Calculated properties

formula	space group	system	functional	remark	result
the reaction Hf(N(CH3)2)(NH3)(Cp)* → Hf(N(CH3)2)(NH2)(Cp)* + H* on Hf/N-terminated HfN(100)	-	-	optB88-vdW//rev-vdW-DF2	this method puts whole depositions too far uphill	ΔEr (each adsorbed species calculated separately) -2.00 eV
cubic In₂O₃ (space group Ia-3) in which Mn replaces 3.12% of the In atoms (9.5×10²⁰ cm⁻³)	-	neutral dopant in a periodic supercell, site coordinated by 6 O, undoped r2SCAN lattice parameters, site symmetry 2, without SOC	r2SCAN meta-GGA	not checked against measurements; another form is close in energy, and other methods may prefer it	calculated ⟨EIB⟩ − EV of the lowest majority-spin gap impurity band 0.15 eV; calculated onset of the lowest majority-spin impurity band in the gap relative to E_VBM 0.11 eV; calculated upper band edge of the lowest majority-channel dopant band within the bandgap, referenced to the VBM 0.21 eV; occupancy f of the lowest majority-spin impurity band (IB) in the gap 100 %; manganese share of the lowest majority-spin impurity-derived band in the band gap 35 %; Mn-neighbor share of the lowest majority-spin in-gap impurity band 31 %
amorphous oxide with a metal composition of In:Ga:Zn = 2:3:1	-	In atom (bonded to 6 O; to 5 O without the defect; 2.96 Å from the defect) at interstitial H (charge -1; as a hydroxyl; nearest metals Ga at 2.5 Å, In at 2.7 Å, In at 2.8 Å, In at 3.0 Å and Ga at 3.0 Å)	r2SCAN meta-GGA	such values missed their lab check, which had only other elements; a learned potential made the glass; it may ionize in a larger cell; metals trap two of the electrons, and in HSE06 such forms are almost never as stable as charge +1; the sign means little, as η is near 1	QCC C_Q for In-115 -160 MHz; EFG tensor asymmetry 0.97
amorphous InZnO_x (In/Zn = 2/1)	-	In atom (bonded to 5 O; 3.17 Å from the defect) at interstitial H (charge -1; as a hydroxyl; nearest metals Zn at 2.5 Å, In at 2.5 Å, Zn at 2.5 Å, In at 2.9 Å and Zn at 3.1 Å)	r2SCAN meta-GGA	not checked against measurements; a learned potential made the glass; it may ionize in a larger cell; metals trap two of the electrons, and in HSE06 such forms are almost never as stable as charge +1; without the cell's charged background, about 0.2 eV higher per unit of positive charge; with the core hole its sign may differ	initial-state In 1s core-level binding energy shift relative to the In average in the defect-free film 0.16 eV; initial-state In 1s core-level shift (CLS) from the same atom's binding energy in the pristine structure 0.04 eV
single B adatom on clean Ge(100)-p(2×2) with buckled dimers	-	-	HSE06//r2SCAN+rVV10	the same calculation in r2SCAN+rVV10 missed its lab check on barriers; the adatom is metastable, as it's lower once it enters or rearranges the surface; it may sink or react before it hops	second-lowest directional hopping barrier for surface diffusion 0.904 eV
In1 P1	F4̄3m, No. 216	ordered B-for-In substitution (1 per 8 In sites), neutral In₇BP₈ supercell, space group F4̄3m, uniaxial tension along [111], all other stress components relaxed	r2SCAN meta-GGA	-	transverse strain along [11̄0] at 1% tensile strain -0.2 %; transverse strain along [11̄0] at 2.5% tensile strain -0.5 %; transverse strain along [11̄0] at 3.8% tensile strain -0.8 %; transverse strain along [11̄0] at 4.4% tensile strain -0.9 %; transverse strain along [11̄0] at 5% tensile strain -1.0 %
alpha-Al₂O₃	-	substitutional Y impurity at the Al site neighboring a substitutional Hf impurity at the Al site, minimum-energy configuration at every charge state	HSE06 hybrid DFT	not checked against measurements	change in defect formation energy at -1.5% volumetric strain under hydrostatic deformation, charge state -1, Fermi level at the VBM 700 meV; change in defect formation energy at +1.5% volumetric strain under hydrostatic deformation, charge state -1, Fermi level at the VBM -688 meV; formation energy at -2% (001) biaxial strain relative to the unstrained crystal, charge state -1, Fermi level at the valence band maximum 1421 meV; formation energy at +2% (001) biaxial strain relative to the unstrained crystal, charge state -1, Fermi level at the valence band maximum -1579 meV; formation enthalpy change of the defect in charge state -1 with uniaxial loading along [100] to -1% strain, preferred orientation, Fermi energy at the valence-band edge 200 meV; formation enthalpy change of the defect in charge state -1 with uniaxial loading along [100] to +1% strain, preferred orientation, Fermi energy at the valence-band edge -327 meV
amorphous oxide with a metal composition of In:Ga:Zn = 5:1:3	-	O atom (of a hydroxyl; neighbours In at 2.19 Å (which has 6 O), In at 2.32 Å (5 O), In at 2.41 Å (6 O); H at 0.985 Å; 0.98 Å from the defect) at two interstitial H from a split H2 (charge 0; as one H on metal and a hydroxyl; the metals nearest to either H are Zn at 1.7 Å, Zn at 2.0 Å, In at 2.5 Å, In at 2.6 Å and In at 2.6 Å)	r2SCAN ΔSCF	a learned potential made the glass	O 1s core-level shift (CLS) from the mean O binding energy in the pristine film 1.40 eV
beta-Ga₂O₃	C2/m, No. 12	substitutional S impurity at the O site neighboring a substitutional Be impurity at the Ga site, minimum-energy configuration at every charge state	HSE06 hybrid DFT	not checked against measurements	relaxation volume in charge state +1 with the Fermi level at the valence band maximum 1.5 Å³; trace of the relaxation volume tensor for q = +1, EF at the CBM 8.9 Å³; formation energy shift per percent of tensile biaxial (001) strain, q = +1, at EF = EV 82 meV/%; slope of defect formation energy vs. tensile strain, uniaxial stress along [100], charge +1, Fermi level at the valence band edge 71 meV/%
Ru	P6₃/mmc, No. 194	ordered Y-for-Ru substitution (1 per 16 Ru sites), neutral Ru₁₅Y supercell, space group P6̄m2, uniaxial tension along [0001], all other stress components relaxed	r2SCAN meta-GGA	run without spin, though a magnetic state lies lower at the highest stress	transverse strain along [21̄1̄0] at 15% tensile strain -2.8 %; transverse strain along [21̄1̄0] at 17.5% tensile strain -3.2 %; transverse strain along [21̄1̄0] at 20% tensile strain -3.6 %
amorphous In-Ga-Zn oxide (In:Ga:Zn = 1:2:1)	-	H atom (of a hydroxyl; nearest O at 1.002 and 1.64 Å; its O has Ga at 1.84 Å (which has 4 O), In at 2.11 Å (6 O)) at an O vacancy holding two H (charge +2; as one H on metal and a hydroxyl; the missing O was bonded to 1 In, 1 Ga and 1 Zn; nearest metals Zn at 1.9 Å, Ga at 2.1 Å, In at 2.9 Å, Ga at 3.3 Å and Ga at 3.3 Å)	HSE06 on r2SCAN geometries	such values missed their lab check, which had only other elements; a learned potential made the glass	²H quadrupole coupling constant C_Q 0.185 MHz; EFG tensor asymmetry 0.13
La₂O₃(0001) (hexagonal, hydroxylated, 10.0 OH/nm²)	-	surface O atom (bonded to 5 La; 3.2 Å below the adsorbate-free surface's top heavy atom) beside the adsorbed product of the step O-H* + O-Hf(C5H5)(NMe2)2* → (O)2Hf(C5H5)(NMe2)* + HNMe2 (earlier: HfCp(NMe2)3 binds at O-H and loses NMe2 as HNMe2), surface concentration Γ = 0.83 nm⁻²	r2SCAN+rVV10	one of several forms of this termination; the surface is metastable, as it has a lower form; the product may have lower forms	minimum O–La bond length 2.46 Å; largest bond length d(O–La) 3.07 Å
OH⁻-induced splitting of Si(OSiH₃)(OH)₂-OSiH₃ (SiO₂ model cluster) at its Si–O bond under aqueous conditions	-	explicit solvation by 6 further H2O, 1 mol dm⁻³ etchant, by an associative mechanism	ωB97M-V/SMD//B3LYP-D4	this method missed its lab check	reactant-complex free energy at 25 °C, referenced to the free reactants -25.3 kJ mol⁻¹; first transition-state free energy with respect to infinitely separated reactants (silicon–oxygen bond formation and hydrogen transfer, 25 °C) 40.5 kJ mol⁻¹; ΔGIM relative to the sum of the isolated reactants (adduct intermediate, T = 25 °C) -0.2 kJ mol⁻¹; Gibbs free energy of TS2 (Si–O bond cleavage) relative to the separated reactants at 25 °C 24.8 kJ mol⁻¹; free energy of the product complex with respect to the isolated reactants at 25 °C -15.7 kJ mol⁻¹
gaseous CoCp(CO)(NMe3)	-	name: carbonyl(cyclopentadienyl)(trimethylamine)cobalt	ωB97M-V//ωB97X-D3(BJ)	a ground state's spin is unsure	ground-state spin multiplicity (2S + 1) 3
H₂O* + Cl* → HCl* + OH* over Mo(110) at an Cl precoverage of 8.9 per nm²	-	A = 1.12 nm²	harmonic transition-state theory on optB88-vdW//rev-vdW-DF2	the same calculation in rev-vdW-DF2 missed its lab check on clean surfaces' barriers; the layer rearranges into a higher form than its reference, and a lower one may exist	log10 of the site-normalized forward rate constant in s⁻¹ at unit coverages, 200 °C 4.4; log10 of the site-normalized forward rate constant in s⁻¹ at unit coverages, 300 °C 5.2; log10 of the site-normalized forward rate constant in s⁻¹ at unit coverages, 400 °C 5.8; log10 of the reverse rate coefficient in s⁻¹ per surface site at 300 °C, for unit coverages of the reacting species 4.2
monoclinic ZrO2	P21/c	Ba on Zr's site, charge -1, spin 1/2, about C1 symmetry, nucleus: Ba with 8 O at 2.39 to 3.28 Å, part of the defect, 4.45 Å from the atom with the most spin	PBEsol on HSE06 geometries	this charge is never the stable one; the isotropic part lacks core polarization	isotropic ¹³⁷Ba hyperfine coupling a 79.9 MHz; anisotropic ¹³⁷Ba hyperfine parameter b (A∥ = a + 2b) 32.8 MHz
cubic Al1 Ir1	Pm3̄m, No. 221	substitutional Li impurity at the Al site	RPBE on r2SCAN geometries	not checked against measurements; may not be converged with the cell's size	defect formation energy of dissolved Li, chemical potentials fixed by bulk Li and bulk Al -0.13 eV
gaseous benzene (C6H6)	-	C atom (bonded to H and 2 C; one of 6 alike), gas phase, single molecule	CCSD(T) with a fixed core hole on r2SCAN+rVV10 geometries	-	EB(C 1s) − EB(C 1s of C bonded to 4 H in gas-phase CH₄) -0.48 eV
4H-SiC	-	substitutional Cl impurity at the C site, 4H host, defect with net charge +3 on the hexagonal carbon lattice site	HSE06 (partly with r2SCAN force constants) + T-matrix	not checked against measurements; the defect's scattering is probably a little low; a charged defect's resonance can depend on the cell's size; from a small supercell, whose images affect the defect strongly	lowest resonance frequency of phonon scattering from scattering phase shifts, sharp and broad resonances alike 7.0 THz
amorphous InGaZnO₄ with a low mass density of 4.75 g cm⁻³	-	metal with a share of the trapped electrons at an O vacancy holding one H (charge -1; with two electrons trapped on metals)	LAK ΔSCF on r2SCAN geometries	not checked against measurements; a learned potential made the glass; without the cell's charged background, about 0.2 eV higher per unit of positive charge; most sites may ionize in a larger cell; some sites aren't minima in HSE06; some sites include a lasting rearrangement of the glass; most sites are probably less stable than at charge +1	In 3d XPS binding-energy shift from the element's average in the defect-free film (mean over 30 In-occupied sites) -0.56 eV; In 3d BE shift vs. the defect-free film's In mean (lowest of 30 In sites) -1.24 eV; ΔBE(In 3d) relative to the In mean in the defect-free film (max of 30 In sites) 0.21 eV; mean In 3d core-level binding-energy shift over the 10 sites bonded to 3 O (relative to the In mean in the defect-free film) -0.58 eV
AlFI₂ adsorbed on the Al-terminated NiAl(100) surface	-	-	rev-vdW-DF2	-	shortest aluminum-aluminum bond from adsorbate to surface 2.54 Å; minimum bond length from adsorbed-species iodine to surface aluminum 2.73 Å; internal Al-F bond length of the adsorbate 1.67 Å; internal Al-I bond length of the adsorbate 2.78 Å
Nb–O bond cleavage in NbO(OH)₂-ONbO(OH)₂ (a cluster model of Nb₂O₅) by H₂O₂ in aqueous solution with the reagent's O–O bond left intact	-	3 additional explicit H₂O, etchant at 1 mol L⁻¹, path starting with binding of the new group at the metal center	ωB97M-V/SMD//B3LYP-D4	this method missed its lab check; includes the metal's uptake of water; the metal may hold too few waters; forms with a further bridge, which can be much lower, were left out	third-intermediate free energy relative to infinitely separated reactants (non-water ligand added to the metal, bond still intact, T = 25 °C) -54.5 kJ mol⁻¹; free energy of the product complex with respect to the isolated reactants at 25 °C -26.2 kJ mol⁻¹
bare Rh(111)	-	ordered monolayer of the phosphonic acid C7H9O3P (R-PO(OH)2 → RPO3H* + ½ H2, R = benzyl), 3.22 molecules per nm², 1 per cell	rev-vdW-DF2	this kind of calculation missed its lab check; such changes were mostly too negative	work function change upon coating -1.11 eV
a free-standing (001) film of 6 cation layers cut from polar orthorhombic (Pca21) ZrO2	-	polar axis c, 1×2 cell, with 2 × (OH⁻ added on the positive face and H⁺ added on the negative face), doped with 2 Ga for Zr and 1 O vacancy per 53 Å² cell, dopants in the outermost cation layer at the polarization's positive face	r2SCAN+rVV10	not checked against measurements; includes a lasting rearrangement of the host	average ECN of Ga 4.45; mean gallium bond length ⟨d⟩ 1.907 Å; average Bader charge of Ga 1.92 e; d_min(Ga–Ga) 3.48 Å; minimum distance between Ga and the oxygen vacancy 2.57 Å; change in bond vectors far from the dopant atoms (mean) 0.01 Å
amorphous Hf2Si2O5N2	-	reaction Hf-O + H2 → Hf-H + H-O of one molecule with one Hf-O bond, at one 2.17 Å bond picked as typical, with the attacked Hf bonded to 6 O and 1 N, and the leaving O to 1 Si and 2 Hf at angles of 98° and 121° to the bond	transition-state theory on r2SCAN+rVV10	not checked against measurements; a learned potential made the glass; other bonds change too; may be several orders of magnitude too high; the search is unsure in glasses with a metal; the attacked bond doesn't fully break; no tunnelling or back reaction	common logarithm of the rate per bond in s⁻¹ at sorption equilibrium with 1 bar of gas at 25 °C -26.1
interstitial H near the interface of Al2O3 on cation-terminated In0.5Ga0.5As(001)	-	0.4 Å into the amorphous Al2O3 from interface 1, the upper cation-terminated (001) face of In0.5Ga0.5As against Al2O3, bonded to 1 O at charge +1, bonded to 1 In at charge -1, Fermi level at the VBM of In0.5Ga0.5As, against H2 molecules	r2SCAN meta-GGA	one site in one model; the H stays a proton, with its electrons on the stack's own atoms; a charge may be bound only by the small cell; not checked against measurements	formation energy of the defect with charge q = 0 0.72 eV
sublimation Fe2(C9H20N3)2(hmds)2(s) → Fe2(C9H20N3)2(hmds)2(g) (C9H20N3 has SMILES CCN(CC)C(=[N-])N(CC)CC)	-	molecular crystal, space group P1̄, Z = 2 in the primitive cell	PBE0-D4//rev-vdW-DF2	the same calculation in rev-vdW-DF2 missed its lab check on differences between like compounds; the crystal's bond lengths may be wrong, to judge by measurements	magnitude of the static lattice energy (vibrations neglected) 155.6 kJ mol⁻¹; enthalpy of sublimation at 298 K, estimated as the static sublimation energy minus 2RT 150.6 kJ mol⁻¹; D4 dispersion contribution to the static sublimation energy 190.1 kJ mol⁻¹
rock salt-type GaN:Ca,Ge (12.5% Ca, 12.5% Ge, relative to all cations)	-	zero stress, one Ga₃₆Ca₆Ge₆N₄₈ special quasirandom structure (SQS)	r2SCAN+rVV10	-	volume per cation site 21.24 Å³
F/GaAs(110) with 11.8 F atoms nm⁻² adsorbed on the originally clean surface	-	reaction HF(g) → F(surface) + 1/2 H2(g), cell area 1.35 nm²	rev-vdW-DF2//r2SCAN+rVV10	r2SCAN+rVV10 missed its lab check on metals; a rebuilt layer, which a real surface needn't reach	mean differential reaction energy over the range from zero to this coverage -0.58 eV
a shorted capacitor of wurtzite ZnO (0001) between Zr-ended ZrN(111) electrodes	-	8 cation planes thick, rock-salt ZrN strained to fit the film, single domain	RPBE on r2SCAN+rVV10 geometries	the same calculation in r2SCAN+rVV10 missed its lab check; an interface reacted; sensitive to the k-mesh; a band edge is near the Fermi level in r2SCAN+rVV10, so carriers may spill into the film; includes any change in the interface's bonding	ΔΦB for electrons (P away from electrode − P toward electrode) 0.04 eV
RuAl	Pm-3m	Hf migration by the vacancy mechanism, on Al's site, paired with a vacancy of Al	PBEsol on r2SCAN geometries	not checked against measurements; a structure wasn't relaxed in its final electronic state; the vacancy wasn't relaxed in its final electronic state; in the lowest pair an atom of Ru has filled the Al vacancy and left its own site empty	Eb(solute–vacancy), with Eb > 0 for attraction 0.07 eV
Si_2O≡Si dangling bond near the Si(001)/Al₂O₃ interface	-	0.6 Å into the Si from interface 2, the lower (001) face of Si against Al2O3, total charge 0, reaction: Si• + HF → Si-F + H	HSE06 hybrid DFT	one path at one site in one model; the released atom ends up bonded, not free; an end point may not be fully relaxed; not checked against measurements	EFS relative to neutral DB + HF(g) -0.76 eV